{"compound": "R-phase BiFeO3", "method": "GGA-PBEsol", "remark": "not the ground state", "net spin moment [Bohr magnetons per atom]": 0.8, "experiment": "BiFeO3 (perovskite): saturation moment per atom = 0.01 μB (in a saturating field, 5 K, weak ferromagnetism of canted antiferromagnet, epitaxial film, SQUID magnetometry)"}
{"compound": "rhombohedral RuCo3Si4", "space_group": "R3, no. 146", "system": "(0001) plane strained biaxially by +1.5%, remaining dimensions unchanged", "method": "GGA-PBE", "net spin moment [Bohr magnetons per atom]": 0.1}
{"compound": "cubic AgCuCoSn", "space_group": "F-43m, no. 216", "method": "WC", "net spin moment [Bohr magnetons per atom]": 0.1}
{"compound": "orthorhombic Li2MnCl4", "space_group": "Cmmm, no. 65", "system": "constrained to the Li2CoCl4 lattice", "method": "GGA-PBEsol", "net spin moment [Bohr magnetons per atom]": 0.7}
{"compound": "monoclinic RbCoCrF6", "space_group": "C2/m, no. 12", "method": "r2SCAN meta-GGA", "net spin moment [Bohr magnetons per atom]": 0.3}
{"compound": "C14 Laves phase ThMn2", "system": "[0001], [1-100] shear strain component = +3%", "method": "GGA-PBEsol", "net spin moment [Bohr magnetons per atom]": 0.9}
{"compound": "V2SbPSe6", "system": "two-dimensional (2D) nanosheet", "method": "GGA-PBE", "net spin moment [Bohr magnetons per atom]": 0.4}
{"compound": "monoclinic W7Co", "space_group": "C2/m, no. 12", "system": "constrained to the W7Mo lattice", "method": "DFT-LDA", "net spin moment [Bohr magnetons per atom]": 0.2}
{"compound": "Mn2AlSb", "space_group": "P21", "system": "-1% uniaxial strain along [001]", "method": "GGA-PBEsol", "net spin moment [Bohr magnetons per atom]": 1.1}
{"compound": "tetragonal LaMn2Si2", "space_group": "I4/mmm, no. 139", "system": "[110] axis strained uniaxially by +4.5%", "method": "GGA-PBE", "net spin moment [Bohr magnetons per atom]": 0.7, "experiment": "unstrained LaMn2Si2 (ThCr2Si2 type, I4/mmm): saturation moment per atom = 0.616 μB (powder, 4.2 K, at 20 kOe, Faraday method)"}
{"compound": "orthorhombic LiMnRhO4", "space_group": "Imma, no. 74", "system": "[100] axis strained uniaxially by -1%", "method": "r2SCAN meta-GGA", "net spin moment [Bohr magnetons per atom]": 0.4}
{"compound": "tetragonal MnFePdNi5", "space_group": "P4/mmm, no. 123", "method": "AM05", "net spin moment [Bohr magnetons per atom]": 1.2}